HfTaVO₆ (P4₂nm)
functional: r2SCAN+U
centroid of the Hf-projected phonon DOS: 150 1/cm
centroid of the Ta-projected phonon DOS: 168 1/cm
centroid of the V-projected phonon DOS: 287 1/cm
centroid of the O-projected phonon DOS: 443 1/cm

HfGeTe₄ (Cmc2₁), conduction-band electrons
functional: HSE06 + spin-orbit coupling
thermopower at 300 K for a doping level of 1e+18 cm⁻³: -455 μV K⁻¹
thermopower at 300 K for a doping level of 1e+19 cm⁻³: -265 μV K⁻¹
thermopower at 300 K for a doping level of 1e+20 cm⁻³: -121 μV K⁻¹
thermopower at 300 K for a doping level of 1e+21 cm⁻³: -30 μV K⁻¹

ZnC₄O₄·2H₂O (C2/c)
functional: DFT-r2SCAN
electronic contribution to the dielectric constant: 2.76
ionic part of the relative permittivity: 2.88
index of refraction (n): 1.66
double refraction: 0.329
electronic zero-frequency reflectivity R(0): 0.062
electronic polarizability volume: 13.4 Å³ per formula unit

K3CoF6 (C2/m)
functional: r2SCAN+U
remark: without LO-TO splitting
highest Γ-point phonon frequency: 522 1/cm

PbMgF₆ (R3̄), temperature: 300 K
functional: DFT-r2SCAN
phonon frequency below which 50% of the heat is carried: 48 1/cm
phonon frequency below which 90% of the heat is carried: 134 1/cm

MgHgSe2 (Pmn21)
functional: r2SCAN+rVV10 and r2SCAN
second-order elastic constant C44: 11.3 GPa
second-order elastic constant C55: 12.9 GPa
second-order elastic constant C66: 13.7 GPa

As₈Se₉ (R3̄m)
functional: r2SCAN+rVV10
remark: has imaginary modes; without LO-TO splitting
highest Γ-point phonon frequency: 283 1/cm

Ba₂ZrSnO₆ (Fm3̄m), conduction-band electrons
functional: r2SCAN + spin-orbit coupling
thermopower at 600 K for a doping level of 1e+18 cm⁻³: -585 μV K⁻¹
thermopower at 600 K for a doping level of 1e+19 cm⁻³: -388 μV K⁻¹
thermopower at 600 K for a doping level of 1e+20 cm⁻³: -202 μV K⁻¹
thermopower at 600 K for a doping level of 1e+21 cm⁻³: -86 μV K⁻¹